Compound & Space group & Theory & Calculated maximum bandgap in the neighbourhood of the Fermi energy [eV] & Calculated gap between the highest occupied and lowest unoccupied levels [eV] \\
\hline
Mg2HfSnO6 (magnesium hafnium tin oxide) & R3 & MGGAC & 5.175 & 5.175 \\